Computed values

Crystal & Space group & Functional & Result \\
\hline
IrF4 & Fdd2 & DFT-r2SCAN & mean Bader atomic volume of iridium 12.2 Å³; mean Bader atomic volume of fluorine 13.0 Å³ \\
tetragonal Rb$_4$H$_2$S & I4$_1$/amd & r2SCAN+rVV10 & electron effective mass 2.60 m₀ \\
Tl2GeS3 & C2/m & r2SCAN+rVV10 & calculated smallest direct gap including spin–orbit coupling (SOC) 1.15 eV \\
tetragonal La$_3$PdIn$_{12}$ & P4/mmm & DFT-r2SCAN & avg. Bader charge (La) 1.24 e; avg. Bader charge (Pd) -0.61 e; avg. Bader charge (In) -0.26 e \\
trigonal KNpPuBr$_6$ & P-31c & r2SCAN+U & V/N 39.4 A^3/atom \\
Cu2Au2Ga & C2/c & DFT-r2SCAN & magnitude of the Ga quadrupole coupling constant 12.8 MHz; max. NQR freq. (Ga) 6.46 MHz \\
triclinic Ba$_2$As$_6$O$_{11}$ & P1 & r2SCAN shifted to the HSE06 gap & n(589 nm) at 5° from c 1.90; index of refraction at 27° to the a-axis for a wavelength of 589 nm 1.98; n (λ = 589 nm, E at 25° to b) 2.00 \\
Hf6Ni2S & C2/m & DFT-r2SCAN & interband ε$_2$ averaged over 800–2500 nm 37 \\
tetragonal Ba$_3$LaZn$_4$ & P4/mmm & DFT-r2SCAN & R at λ = 450 nm 58 %; R at λ = 550 nm 62 %; R at λ = 633 nm 59 %; R at λ = 650 nm 58 % \\
triclinic C$_{20}$H$_{13}$BrO$_2$S & P-1 & r2SCAN+rVV10 & avg. Bader charge (C) 0.01 e; avg. Bader charge (H) 0.07 e; avg. Bader charge (O) -1.24 e; avg. Bader charge (S) 1.40 e; avg. Bader charge (Br) -0.09 e \\
tetragonal La$_2$YNi$_2$ & P4/mbm & DFT-r2SCAN & V$_{zz}$(La) 8.50 ×10²¹ V/m²; EFG asymmetry parameter η at the La site 0.24; magnitude of the La quadrupole coupling constant 42.3 MHz; max. NQR freq. (La) 9.02 MHz; V$_{zz}$(Y) 2.00 ×10²¹ V/m²; EFG asymmetry parameter η at the Y site 0.00 \\
monoclinic Dy$_3$Sc$_2$S$_7$ & C2/m & DFT-r2SCAN & CIE 1976 lightness 50; redness (a*) -3; colour coordinate b* -9; C* (CIELAB color) 9 \\